First-principles data

With r²SCAN, we obtain for Ti<sub>2</sub>BO (space group Cmcm, No. 63) a shear modulus of 160 GPa and a Young's modulus of 385 GPa.